First-principles data

Within r2SCAN ΔSCF, an In atom (with a share of the trapped electrons; neighbours O at 2.12, 2.17, 2.19, 2.36 and 2.41 Å; nearest metal In at 3.04 Å; 3.37 Å from the defect) at interstitial H (charge -1; as a hydroxyl; nearest metals In at 2.5 Å, In at 2.6 Å, In at 2.7 Å, Zn at 2.8 Å and In at 2.8 Å) in amorphous In-Ga-Zn oxide (In:Ga:Zn = 3:1:1) (remark: not checked against measurements; a learned potential made the glass; metals trap two of the electrons, and in HSE06 such forms are almost never as stable as charge +1; includes a lasting rearrangement of the glass; without the cell's charged background, about 0.2 eV higher per unit of positive charge) is found to have a XPS chemical shift ΔE_b of the In 3d level relative to its mean in the defect-free film of -0.01 eV.

Within optB88-vdW//rev-vdW-DF2, the conversion of adsorbed CH₃C(CH)CH₂ and adsorbed oxygen into adsorbed CH₃C(CH)CH and adsorbed OH on Mo(321) (remark: the same calculation in rev-vdW-DF2 missed its lab check) is found to have an E_a relative to separately adsorbed reactants of 1.09 eV.

Bis(ethylcyclopentadienyl)ruthenium adsorbed on a full inhibitor layer of hexafluoroacetylacetone (enol) (bound by Hhfac + NH2* → C5HO2F6* + NH3; 1.7 per nm²) on amorphous Si₃N₄ with 4.3 NH₂ and 4.3 NH per 100 Å² of surface (1.16 nm² surface unit cell, gas-phase pressure of 10 Pa) was studied in transition-state theory on optB88-vdW//r2SCAN+rVV10 (remark: not checked against measurements; one patch of a glass that a learned potential made; the slab has a lower form; with estimated vibrations), where its log10(θ) at adsorption-desorption equilibrium for the intact molecule, 250 °C, reactions ignored equals -6.5.

SiF3I adsorbed on Si-terminated TaSi2(10-12) was studied in rev-vdW-DF2, where its ΔZPE_ads equals 0.02 eV, its net atoms-in-molecules (AIM) charge of the adsorbate equals -0.03 e, its work function change upon adsorption at one adsorbate per 1.53 nm² equals -0.05 eV and its highest harmonic wavenumber of the adsorbate equals 946 cm-1.

the CoAl(110) slab with one B atom substituted at the Co site 2.1 Å below its Al/Co-terminated surface (boron relaxes away from the ideal site) was studied in RPBE on rescaled rev-vdW-DF2 geometries (remark: the same calculation in rev-vdW-DF2 missed its lab check on pure metals), where its B-for-Co substitutional energy with μ(B) = E(BH₃, gas) − (3/2)E(H₂, gas) and μ(Co) = E(FM bulk Co) per atom equals 0.96 eV.

the gas-phase reaction NCl → N + Cl was studied in a collision-limit estimate on PBE0-D3(BJ) (remark: not checked against measurements), where its log10 k_∞ (s⁻¹), upper bound, 200 °C equals -17.3, its log10 k_∞ (s⁻¹), upper bound, 300 °C equals -11.7 and its log10 k_∞ (s⁻¹), upper bound, 400 °C equals -7.7.

the gas-phase reaction Lu(OiPr)3 → Lu(OiPr)2 + OiPr was studied in r2SCAN-D4//PBE0-D3(BJ) (remark: not checked against measurements), where its reaction enthalpy for bond cleavage at 298 K equals 428.2 kJ mol⁻¹.

Within HSE06 on r2SCAN+rVV10 geometries, zinc blende ZnO with Mg on 50% of the cation sites (stress-free, one quasi-random Zn24Mg24O48 cell) (remark: not checked against measurements) is found to have a total energy difference with respect to the wurtzite phase of 40.6 meV per formula unit.

Within rev-vdW-DF2//r2SCAN+rVV10, the reaction O-H* + O-MoO2Cl* → (O)2MoO2* + HCl (later ligand exchange; following O-H* + MoO2Cl2 → O-MoO2Cl* + HCl; the grafted Mo is bonded to one O of the surface) on Si(100) (2×1) dimer surface, one OH and one H per dimer, OH on the same-side atom of successive dimers (cell cross-section 1.18 nm² parallel to the surface) (remark: r2SCAN+rVV10 missed its lab check on barriers) is found to have an energy barrier of 0.85 eV and an E_a,rev (from adsorbed products) of 0.35 eV.

a free-standing (101) film of 16 cation layers cut from polar orthorhombic (Pca21) ZrO2 (polar axis c, bare, faces named by its polarization as cut) was studied in one-shot HSE06 on r2SCAN+rVV10 orbitals and geometries (remark: not checked against measurements; the film left that phase as it relaxed, and what it became depends on the search), where its surface excess energy per unit area relative to the parent crystal, averaged over both sides equals 1.786 J/m^2 and its relative energy ΔE referenced to monoclinic P21/c bulk equals 320.8 meV per cation.

A Ga atom (bonded to 4 O at 1.79 to 1.94 Å) in amorphous InGaZnO4 of low density (4.75 g/cm³) (defect-free, quenched sample 5) was studied in r2SCAN with semicore states (remark: such values missed their lab check; a learned potential made the glass; the sign means little, as η is near 1), where its ⁷¹Ga quadrupolar coupling constant C_Q equals 24.7 MHz.

the gas-phase dissociative ionization e⁻ + IrMeCl → IrMe + Cl⁺ + 2 e⁻ was studied in CCSD(T)//ωB97X-D3(BJ) (remark: not checked against measurements; a ground state's spin is unsure), where its thermochemical reaction threshold ΔE(0 K) equals 16.17 eV.

Within r2SCAN+rVV10, H2O adsorbed on bare β-Ga2O3(010) (coverage 0.73 per nm², intact) (remark: the surface is metastable, as it has a lower form) is found to have a surface preparation energy (distortion to the adsorption geometry) of 0.39 eV, an E_def(adsorbate) of 0.41 eV, an interaction energy (E_int) of the distorted fragments, adsorbate and surface of -2.55 eV, a nonlocal vdW term of the adsorption energy of -0.13 eV, a change in zero-point vibrational energy on adsorption of 0.06 eV and a highest harmonic vibrational frequency of the adsorbate of 3811 cm-1.

W(110) with adsorbed H₂Se and no other surface species or termination layer (coverage 0.88 per nm², reacted: split into Se (on W) and 2 × H (on W), 2 Se-H bonds opened) was studied in vdW-DF2 (remark: the same calculation in r2SCAN+rVV10 missed its lab check; other products may be lower), where its reactive adsorption energy relative to the gas-phase molecule (negative = exothermic) equals -4.00 eV.

aqueous [Fe(NH3)6]³⁺ (octahedral, doublet) was studied in B3LYP-D4/C-PCM with no outer waters, where its shortest bond length from Fe to ammonia equals 2.007 Å and its longest bond length from Fe to ammonia equals 2.013 Å.

Within PBEsol ΔSCF on HSE06 geometries, a Hf atom (bonded to 8 O at 2.07 to 2.50 Å; 4.8 Å into the amorphous HfO2 from the SiO2/HfO2 interface nearest the channel's lower face) in a stack of Al-doped HfO2/SiO2 on Si(001) (remark: atoms' shifts narrowly missed their lab check; one small model of the interface; a final state kept from drawing electrons into an empty level; the frozen core made Hf's shifts 21% too large in test molecules) is found to have a ΔE_B(Hf 4f) referenced to the average line position inside the a-HfO₂ layer of 0.18 eV, a ΔE_B(Hf 4f, initial state) relative to the amorphous HfO₂ interior mean of 0.25 eV and a Hf 4f final-state shift vs. the mean BE inside the a-HfO₂ layer of -0.07 eV.